DFT results

Calculations on Zr₈Ta₃SbO₂₆ (No. 1) with DFT (r2SCAN) yield a ρ_calc of 6.67 g cm⁻³, an energy relative to competing phases of 21 meV/atom and a cohesive energy E_c of 7.17 eV per atom.
With r2SCAN+rVV10, we obtain for MoSe₂ (No. 186) a ρ_calc of 6.81 g cm⁻³, an energy relative to competing phases of -236 meV/atom and a cohesive energy E_c of 4.56 eV per atom. In the lab, MoSe2 (P63/mmc) shows a cohesive energy of 4.55 eV per atom (heats of formation). In the lab, MoSe2 (hexagonal, P63/mmc) shows a density of 6.9 g/cm³ (298 K).
With DFT (r2SCAN), we obtain for ReNiB (No. 62) a ρ_calc of 14.22 g cm⁻³, an energy relative to competing phases of 36 meV/atom, a cohesive energy E_c of 6.38 eV per atom and a DOS at E_F of 0.46 per eV per atom.
With DFT (r2SCAN), we obtain for Ta2GeSiAs2 (P-4m2) a ρ_calc of 10.28 g cm⁻³, an energy relative to competing phases of 24 meV/atom, a cohesive energy E_c of 5.49 eV per atom and a DOS at E_F of 0.27 per eV per atom.